Calculated properties

formula & functional & interface separation energy [J/m2] & shortest nearest-neighbour distance across the interface [Å] & interfacial dipole shift [eV] \\
\hline
tetragonal TbAsO4 (100)/rhombohedral Sb2Te3 (0001) & r²SCAN+rVV10 & 0.318 & 3.11 & 0.200 \\